| Compound | Space group | System | Theory | Remark | Result |
|---|---|---|---|---|---|
| B on Si's site near the interface of SiO2 on Si(001) | - | 0.6 Å into the Si from interface 1 | HISS | one site in one model; one charge is only metastable; the same calculation in HSE06 missed its lab check | E(+1/0) − E_V, with E_V of Si -0.37 eV |
| SiO2(101) (α-cristobalite, 4.9 single silanols/nm²) | - | band of the C-C stretch of CH bonded to two C and Hf (mixed with the rock of CH3 bonded to N; the lower in wavenumber of 2 such; one mode per cell) at the reacting site before the step O-Hf(C5H5)(NMe2)2* → O-HfH(C5H5)(NMe2)* + MeN=CH2 (earlier: HfCp(NMe2)3 binds at O-H and loses NMe2 as HNMe2), 1.6 nm² per periodic cell | rev-vdW-DF2 | - | average length of the stretching bonds 1.421 angstrom |
| thermal AB-cycle ALD of Mo5Si3 (A = MoBr4, B = Si3H8) on Si-terminated Mo5Si3(110) | - | doses: 10 Pa for 2 s then 100 Pa for 10 s, with 5 s purges | a mean-field microkinetic model on rev-vdW-DF2 (worse than guessing on published processes) | this model missed its lab check; growth from the precursor alone may be false; some by-products' volatility is assumed; no growth of Mo5Si3; that may be false, as this functional puts deposition too far uphill; the outcome rests on a by-product's vapour pressure, which is very unsure | net growth per cycle of molybdenum at a deposition temperature of 400 °C 0.12 atoms/nm²; net growth per cycle of silicon at a deposition temperature of 400 °C 0.25 atoms/nm² |
| amorphous In-Zn-O with In:Zn = 1:1 | - | O atom (bonded to 2 In and 2 Zn; to 1 In and 2 Zn without the defect; 3.11 Å from the defect) at an O vacancy (charge 0; the missing O was bonded to 2 In and 2 Zn; nearest metals In at 1.4 Å, Zn at 1.7 Å, In at 2.6 Å, Zn at 2.7 Å and Zn at 3.0 Å) | r²SCAN | such values missed their lab check; a learned potential made the glass; it may ionize in a larger cell | C_Q(¹⁷O) 1.66 MHz; quadrupole asymmetry parameter η 0.87 |
| gaseous NiF(dmap) | - | name: (1-dimethylamino-2-propoxo)fluoronickel | G0W0@ωB97X-D3(BJ)//ωB97X-D3(BJ) | not checked against measurements | binding energy of occupied level 31, counted from the highest, with levels of like energy grouped 15.9 eV; binding energy of occupied level 32, counted from the highest, with levels of like energy grouped 16.0 eV; binding energy of occupied level 33, counted from the highest, with levels of like energy grouped 16.6 eV; binding energy of occupied level 34, counted from the highest, with levels of like energy grouped 16.6 eV; binding energy of occupied level 35, counted from the highest, with levels of like energy grouped 17.1 eV; binding energy of occupied level 36, counted from the highest, with levels of like energy grouped 17.3 eV |
| Sc-O bond scission in Sc(OH)2(H2O)-OSi(OH)3 (Sc silicate cluster model) by H2O2 in water without O-O bond cleavage | - | 3 additional explicit water molecules, 1 M etchant, pathway in which the metal first binds the incoming group | PBE0-D3(BJ)/SMD//B3LYP-D4 | this method missed its lab check; includes the metal's uptake of water; the metal may hold too few waters; forms with a further bridge, which can be much lower, were left out | relative Gibbs energy of IM3 (bond unbroken, new non-aqua ligand on the metal center, separated reactants = 0, 25 °C) -16.9 kJ/mol; G(TS4) − G(separated reactants) for Sc-O cleavage at 25 °C -8.3 kJ/mol; ΔG of the product complex vs. separated reactants (25 °C) -28.6 kJ/mol |
| wurtzite AlN | - | beryllium–calcium defect pair (Be_Al–Ca_Al), charge -1, spin 1/2, about C1 symmetry, nucleus: N with 4 Al at 1.86 to 1.90 Å, 2.82 Å from the atom with the most spin | PBEsol on HSE06 geometries | - | isotropic hyperfine parameter A_iso of ¹⁴N 1.29 MHz; nitrogen-14 anisotropic hyperfine parameter (A∥ − a)/2 1.97 MHz; quadrupolar coupling constant C_Q for nitrogen-14 -0.19 MHz; net spin within the atom's Voronoi cell 0.035 electrons |
| w-Al0.67Sc0.33N(0001) capacitor (Pt(111) electrodes, shorted, V = 0) | - | 8 cation planes thick, ordered alloy (minority cations in zigzag chains), epitaxially strained fcc Pt, ideally abrupt interfaces, single polar domain, Ru as the top electrode's first atomic plane, P up, toward the top interface | PBEsol with a finer k-mesh on r2SCAN+rVV10 geometries | the same calculation in HSE06 missed its lab check | conduction-band offset from the electrode Fermi level (P away from the interface) 1.51 eV; electron SBH at the interface on the head side of the polarization vector 1.52 eV; p-type Schottky barrier with polarisation pointing away from the interface 1.29 eV; hole barrier height for polarization directed toward the interface 1.27 eV |
| diamond (C) | - | boron–beryllium defect pair (B_C–Be_C), most favourable atomic arrangement for each defect charge | DD-r2SCAN | - | relaxation volume ΔV_rel of the 0 charge state 6.1 Å3; minimum dE_f/dε over defect orientations for biaxial tensile strain in the (001) plane, charge state 0 -363 meV/%; upper bound over defect orientations of the formation energy change per unit tensile biaxial strain in the (001) plane, defect charge 0 -298 meV/%; dE_f/dε for uniaxial stress ∥ [110] (ε > 0 in tension, q = 0, min. over orientations) -252 meV/%; rate of change of the formation energy with uniaxial-stress tensile strain along [110], q = 0, highest value over orientations -107 meV/% |
| bare Co(0001) | - | C atom (bonded to H, 2 C and Mo; C-C 1.45 to 1.46 Å, C-Mo 2.23 Å) of intact adsorbed Mo(C6H6)2, coverage 1.19 per nm² | r2SCAN ΔSCF on r2SCAN+rVV10 geometries | its lab check passed, but had no case like this; partly dissociated, with a bond stretched by over 18% | C 1s core-level binding energy (CLBE, Fermi-level reference, aligned to one measured peak) 283.75 eV |
| a-ZrSiO4 | - | one H2O molecule, at one cell's bottleneck, in a ring of 2 Zr, 4 Si and 6 O atoms, centred 2.05 Å from the nearest atom of the undisturbed glass, closest contact H to O 1.90 Å | transition-state theory on r2SCAN+rVV10 | not checked against measurements; a learned potential made the glass; bonds of the glass change; for the intact gas, which may also react with the glass; one of the path's saddles is unconfirmed, so the barrier may be too low; a lower path may be missing; uncertain by an order of magnitude or more; a real film may be far more permeable | log₁₀[P/(mol m⁻¹ s⁻¹ Pa⁻¹)] (that cell, dilute gas, 200 °C) -19.5; log₁₀[P/(mol m⁻¹ s⁻¹ Pa⁻¹)] (that cell, dilute gas, 400 °C) -18.3; log₁₀[P/(mol m⁻¹ s⁻¹ Pa⁻¹)] (that cell, dilute gas, 900 °C) -16.9 |
| Ni substituting for Cu at the Σ5 (310)[001] symmetric tilt grain boundary in fcc Cu | - | one Ni atom per 0.20 nm² of boundary, pulled along its normal at 0 K with the lateral lattice held, 40-site bicrystal 3.6 Å across at its narrowest with boundaries 12 Å apart | RPBE | not checked against measurements; the boundary hardly binds this guest, so it's unlikely to reach this coverage; too small to tell from the scatter between runs | ideal tensile strength change Δσ_max/σ_max(clean GB) -0.7 % |
| bond-breaking step that turns adsorbed CH3CH2CH2 into adsorbed CH3CHCH2 plus hydrogen adatom on Al/Ru-terminated RuAl(110) | - | - | harmonic transition-state theory on RPBE//rev-vdW-DF2 | - | lg(k_fwd/s⁻¹) at 200 °C 12.7; lg(k_fwd/s⁻¹) at 300 °C 12.8; lg(k_fwd/s⁻¹) at 400 °C 12.8; 300 °C reverse rate constant per site at unit coverages, log10(k/s⁻¹) 8.2 |
| amorphous Ga-Zn oxide (Ga:Zn = 1:5) | - | Zn atom (bonded to 4 O at 1.89 to 2.11 Å) (the 3rd highest in coupling of 3 such), defect-free, quenched sample 3 | r2SCAN with semicore states | such values missed their lab check; a learned potential made the glass | ⁶⁷Zn NMR quadrupolar coupling parameter C_Q -29.4 MHz |
| CMo2 | No. 60 | vacancy-mediated migration of tantalum, Mo-site substitution plus Mo vacancy, a < c < b cell convention | RPBE on r2SCAN geometries | the same calculation in r2SCAN missed its lab check | diffusion activation energy at constant vacancy concentration 2.58 eV |
| one Zr atom on free-standing monolayer GaSe with one Se vacancy in the upper face | - | - | HSE06+rVV10 on r2SCAN+rVV10 geometries | the same calculation in r2SCAN+rVV10 missed its lab check; a lower state that displaces an atom of the sheet isn't counted | E_bind at the most favourable binding site, free-atom reference, positive when bound 5.69 eV; energy at the most stable site relative to an adatom on the pristine sheet -0.90 eV |
| rocksalt-structured GaN with 12.5% of its cation sites taken by Be and 12.5% by Ge | - | 0 GPa, Ga36Be6Ge6N48 quasirandom supercell, single configuration | r2SCAN+rVV10 | - | average QTAIM atomic charge of Ga 1.76 e; average QTAIM atomic charge of Ge 2.13 e; average QTAIM atomic charge of Be 1.73 e; average QTAIM atomic charge of N -1.80 e |
| AlMo3 | No. 223 | palladium-for-molybdenum substitution (Pd_Mo) | r²SCAN | - | Bader charge on Pd -1.25 e; Pd magnetic moment 0 μ_B; defect relaxation volume 0.8 Å3; shortest Pd-Mo interatomic distance 2.56 angstrom; shortest Pd-Al interatomic distance 2.73 angstrom |
| RhSi | No. 62 | interstitial antimony atom (Sb_i) | r²SCAN | not checked against measurements; it pushes an atom of Si off its site | dissolution energy of Sb, referenced to bulk Sb 3.52 eV |
| amorphous In-Ga-Zn oxide (In:Ga:Zn = 1:3:2) | - | O atom (neighbours Ga at 1.82 Å (which has 4 O), Zn at 2.07 Å (4 O), Zn at 2.15 Å (5 O), In at 2.22 Å (5 O); 3.13 Å from the defect) at an O vacancy holding one H (charge -1; as H on metal; the missing O was bonded to 2 Ga and 2 Zn; nearest metals Ga at 1.8 Å, Zn at 2.2 Å, Ga at 2.4 Å, Zn at 3.3 Å and Ga at 3.6 Å) | LAK on r2SCAN geometries | such values missed their lab check; a learned potential made the glass; metals trap two of the electrons, and in HSE06 such forms are almost never as stable as charge +1 | C_Q(¹⁷O) -3.15 MHz; quadrupole asymmetry parameter η 0.85 |
| O6Pb2TiZr | No. 160 | phosphorus-for-oxygen substitution (P_O), Wyckoff position 9b, surrounded by 1 zirconium, 1 titanium and 1 lead atoms at 2.19 Å on average, optimal growth conditions for forming this defect, phosphorus and oxygen chemical potentials of -3.52 and -2.49 eV relative to the pure elements | r2SCAN with HSE06 band edges | not checked against measurements | defect formation energy ΔH_D,q (q = +6, E_F = E_V) -6.05 eV; defect formation energy ΔH_D,q (q = +3, E_F = E_V) 0.03 eV |
| bare W(110) | - | O atom (bonded to C, and to 2 W of the surface) of intact adsorbed RuCpEt(CO)2, coverage 0.88 per nm² | r2SCAN ΔSCF on r2SCAN+rVV10 geometries | its lab check passed, but had no case like this | O 1s core-level binding energy (CLBE, Fermi-level reference, aligned to one measured peak) 531.47 eV |
| SiCl adsorbed on Ru/Si-terminated CsCl-type RuSi(110) precovered with 6.2 P per nm² | - | slab cell with a surface area of 0.97 nm² | RPBE//rev-vdW-DF2 | the same calculation in rev-vdW-DF2 missed its lab check on clean surfaces | formation energy relative to SiH4(g), HCl(g) and H2(g) -0.38 eV; adsorption energy relative to that on the clean surface (positive = destabilized) 0.68 eV |
| 3C-CSi | No. 216 | phosphorus–vacancy defect pair (P_Si–V_C), 3C polytype, charge 0, spin 1/2, about Cs symmetry, nucleus: Si with 3 C at 1.88 to 1.98 Å, 3.03 Å from the atom with the most spin, mean of 2 alike | HSE | the isotropic part lacks core polarization | isotropic part of the ²⁹Si hyperfine tensor -24.3 MHz; ²⁹Si anisotropic hyperfine parameter b (with A∥ = a + 2b) -6.71 MHz |